Computed values

- bond cleavage in adsorbed MoI2 yielding MoI* + I* on the Mo/Si termination of tetragonal MoSi2(110): rev-vdW-DF2 (remark: the saddle has no imaginary mode on a rigid slab) length of the breaking Mo-I bond in the transition state 3.81 angstrom, q_ads(TS), net Bader charge -0.69 e, ΔE_ZPE‡ for the forward reaction -0.01 eV